Computed values

Compound  Space group  Case  Functional  Remark  Result
TeSeBr  P-1  -  Boltzmann equation in r2SCAN+rVV10  without scattering by electrons  ratio of the best direction's lattice thermal conductivity to the worst's at 300 K by the Boltzmann equation in r2SCAN 6.64; lattice thermal conductivity in its worst direction at 300 K by the Boltzmann equation in r2SCAN 0.34 W/(m K); mean lattice thermal conductivity at 300 K by the Boltzmann equation in r2SCAN 0.99 W/(m K)
Sc2Mo  P4/nmm  -  r2SCAN  -  volume 21 Å³/atom
SmCuIn2  #139  (112) facet  r2SCAN  -  surface energy 1.1 J/m2
potassium plumbate (K2PbO3)  #193  -  r2SCAN  -  lattice thermal conductivity along a at 300 K by the Boltzmann equation in r2SCAN 4.25 W/(m K); lattice thermal conductivity along b at 300 K by the Boltzmann equation in r2SCAN 4.25 W/(m K); lattice thermal conductivity along c at 300 K by the Boltzmann equation in r2SCAN 2.50 W/(m K); free path beyond which half of the heat is carried at 300 K by the Boltzmann equation in r2SCAN 29.1 nm; mean lattice thermal conductivity with one isotope of each element at 300 K by the Boltzmann equation in r2SCAN 3.68 W/(m K); share of the heat-carrying phonons' scattering that is by four-phonon collisions at 300 K by the Boltzmann equation in r2SCAN 7.6 %
chalcopyrite MgSnP2  -  bands: hse06, direction: fastest, kelvin: 300, field: 100, length: 50, height: 0.55, mass: 0.115  ensemble Monte Carlo (on r2SCAN's valleys corrected by HSE06, with an input set by hand)  with an input chosen by hand  mean velocity of electrons over their first 50 nm at 100 kV/cm 3.59 10⁷ cm/s; electron mobility along the field by Monte Carlo 2200 cm²/(V s)
titanium oxydifluoride (TiOF2)  #123  -  at 0 K, the Pockels tensor  -  largest clamped Pockels coefficient r 0.00 pm/V; largest clamped n³r over the permittivity along the field 0.00 pm/V; clamped n³r in the best direction 0.0 pm/V
Ce5Ga2Ge  #140  -  r2SCAN  the magnetic order is undecided  largest atomic moment 1.23 μB; magnetisation 0.39 T; size of the spin polarisation at Fermi level 43 %; lead of parallel spins over the best other order 1 meV per magnetic atom
Sr2Rh12Si7  #174  (11-21) facet  r2SCAN  -  surface energy 1.8 J/m2